DFT results

formula & theory & remark & reaction energy with each species adsorbed separately [eV] \\
\hline
the reaction CH2CO* → CH2C* + O* on Ir(100) & r²SCAN+rVV10//rev-vdW-DF2 & not checked against measurements & 0.18 \\